DFT results

* NbTa2VC2 (space group No. 6): PET-OMAD-S (machine-learned potential) formation energy from the elements -0.57 eV per atom
* Al4NP2Sb (space group P-4m2), +0.8% biaxial strain in the (110) plane: MACE-MPA-0 (machine-learned potential) wavenumber of the lowest-lying optical phonon at the Brillouin zone centre (negative if imaginary) 69.78 1/cm
* ZnHg4Se2Te3 (space group No. 119): N12 formation energy from the elements -0.20 eV per atom
* Pb2Sn2S3Se (space group No. 166): DFT-HSE06 calculated E_gap 0.24 eV